DFT results

We ran DFT-r2SCAN on a neutral interstitial F atom in Ba2CaO6W (space group I4/m) (pure-element reservoirs, 30-atom supercell) (remark: doubtful: it includes the strain energy of another functional's geometry) and found that its defect formation energy is -0.6 eV.
We ran SCAN on the (110) surface of GeSi3 (space group Pmma) (6.9 Å film, hydrogen-capped) and found that its CBM depth below vacuum is 3.5 eV.
We ran HSE06@PBE on SSe2TeZn4 (space group P3m1) and found that its calculated direct gap E_g,dir is 1.265 eV.
We ran DFT-r2SCAN on the (110) surface plane of cubic CTa (11.0 Å thin film) and found that its density of electronic states g(E) within roughly 0.2 eV on either side of the Fermi level is 0.335 states/eV per atom.
We ran RPBE on the (11-20) surface plane of hexagonal MoP (9.6 Å thin film) and found that its density of electronic states g(E) within roughly 0.2 eV on either side of the Fermi level is 0.879 states/eV per atom.
We ran DFT-PBEsol on AlGa2In3N6 (space group C2/m) (remark: doubtful: it includes the strain energy of another functional's geometry) and found that its E_f is -0.3 eV per atom.
When Ag3Al4 (space group R3m) is calculated with MACE-MPA-0 (machine-learned potential), the single-crystal elastic constant C44 is 28.55 GPa.
When the neutral Si self-interstitial in ordered Hf0.25Ti0.75Si (space group Pm) (simulation box of 32 atoms) is calculated with revTPSS, the density of electronic states g(E) within roughly 0.4 eV on either side of the Fermi level is 0.422 states/eV per atom.
When the (100) surface plane of Ni5Pd (space group C2/m) (6.2 Å thin film) is calculated with DFT-PBE, the work function is 5.0 eV.
When the (110) surface plane of CrLiRu2 (space group Fm-3m) (6.2 Å thin film) is calculated with DFT-PBE (remark: doubtful), the work function is 4.0 eV.
We ran DFT-r2SCAN on Nb on the W site in O3W (space group Cmcm) (doped with 25% niobium) and found that its calculated widest band gap in the vicinity of the Fermi level is 1.544 eV and its calculated highest occupied to lowest unoccupied eigenvalue gap is 0.000 eV. When undoped O3W (P21/c) is measured, the band gap is 2.6 eV (bulk).
We ran DFT-PBEsol on the (0001) surface of alpha-quartz GeO2 (space group P3221) (7.6 Å film) and found that its ionization potential is 8.2 eV.
When Sb substituting for Te in rock-salt PbTe (space group Fm-3m) (1 in 16) is calculated with DFT-PBEsol, the lattice parameter a is 6.425 angstrom, the average distance from the impurity site to the 6 nearest atoms is 3.143 angstrom and the per-atom volume change ΔV/V_0 is -0.929 %.
We ran DFT-HSE06 on the (010) surface of ScAlN2 (space group Pna21) (10.3 Å film) and found that its calculated band gap is 3.6 eV.
We ran PBEsol+SOC on Zr2TiPtSi4 (space group Pm) (under -2% of biaxial strain in the (001) plane (on the ordered crystal's own axes)) (remark: doubtful: the average over energy may be far from the value at the Fermi level itself, and can even change the other way) and found that its density of electronic states g(E) within roughly 0.4 eV on either side of the Fermi level is 0.537 states/eV per atom.
We ran DFT-r2SCAN on the (110) surface plane of zinc-blende BiGa (9.0 Å thin film) and found that its CBM depth below vacuum is 3.9 eV.
We ran DFT-PBE on the (11-20) surface of Sr2N (space group R-3m) (5.7 Å film) and found that its density of electronic states g(E) within roughly 0.2 eV on either side of the Fermi level is 0.634 states/eV per atom.
When the (10-10) surface plane of AuCuIn2 (space group P-3m1) (7.3 Å thin film) is calculated with DFT-PBEsol, the mean nearest-neighbour distance is 2.611 angstrom, the extent of the slab's atomic coordinates along the surface normal is 5.591 angstrom and the shortest interatomic distance d_min is 2.570 angstrom.
When the (101) surface plane of L10 NiPt (4.3 Å thin film) is calculated with MEAM (force field), the surface formation energy is 1.7 J/m².
When Nb on the Sc site in Hf5Sc (space group P-62m) (1 out of 6) is calculated with PET-MAD-S 1.6 (machine-learned potential), the substitutional energy is 0.6 eV.
When B6PN5 (space group P31m) is calculated with DFT-PBEsol, the E_f is -0.9 eV per atom.
When S on the P site in Cu2LiP2 (space group I4/mmm) (doped with 10% sulfur) is calculated with DFT-PBEsol, the density of electronic states g(E) within roughly 0.4 eV on either side of the Fermi level is 0.200 states/eV per atom.
We ran DFT-HSE06 on F substituting for O (next to 3 Ca and 3 Sr) in Sr2CaO3 (space group P-3m1) (under -2.4% of biaxial strain in the (0001) plane ({111} on the underlying cubic axes), 1 in 12) and found that its calculated widest band gap in the vicinity of the Fermi level is 4.507 eV and its calculated highest occupied to lowest unoccupied eigenvalue gap is 0.000 eV.
We ran DFT-r2SCAN on the (100) surface of SrRu2As2 (space group I4/mmm) (8.3 Å film) and found that its work function is 4.0 eV.
We ran DFT-PBEsol on the (0001) surface of 4H-Ag (space group P63/mmc) (7.2 Å film) (remark: doubtful: it includes the strain energy of another functional's geometry) and found that its surface formation energy is 1.0 J/m². In the lab, Ag (Fm-3m) shows a mean surface energy of 1.14 J/m² (crystal-vapor).
We ran MACE-MPA-0 (machine-learned potential) on CdPbTe2 (space group R-3m) and found that its V/N is 32 A^3/atom.
We ran r²SCAN+rVV10 on HfNTi (space group Cmmm) and found that its density of electronic states g(E) within roughly 0.2 eV on either side of the Fermi level is 0.416 states/eV per atom.
When Ba on the Cs site in ordered Cs0.25Rb0.75H (space group Pm-3m) (1 out of 4) is calculated with PET-OMat-S+D3(BJ) (machine-learned potential), the substitutional energy is -0.4 eV.
When the (100) surface plane of Al2Ba3Si2 (space group Immm) (4.3 Å thin film) is calculated with r²SCAN+rVV10, the density of electronic states g(E) within roughly 0.2 eV on either side of the Fermi level is 1.043 states/eV per atom.
When the neutral O vacancy in CCaFKO3 (space group P-6m2) (simulation box of 28 atoms) is calculated with HSEsol, the calculated widest band gap in the vicinity of the Fermi level is 4.493 eV and the calculated highest occupied to lowest unoccupied eigenvalue gap is 4.493 eV.
When the (010) surface plane of CHf2N (space group Pmmn) (9.1 Å thin film) is calculated with DFT-PBEsol, the work function is 2.9 eV.
When C substituting for N (site 2 of 2) in BN (space group P-6m2) (1 in 18) is calculated with DFT (LDA), the total magnetic moment per cell is 1 Bohr magnetons and the maximum local spin moment is 0.508 Bohr magnetons.